| compound | method | result |
|---|---|---|
| C2/c BeP2(110) on R-3m Sr2NI(11-20) | r²SCAN+rVV10 | work of separation 1.28 J/m²; d$_{min}$ (film–substrate) 1.70 Å; interface dipole potential 2.93 eV |
| P-6m2 WN(0001) on P21/m In6S7(001) | r²SCAN+rVV10 | d$_{min}$ (film–substrate) 2.37 Å; interface dipole potential 0.20 eV |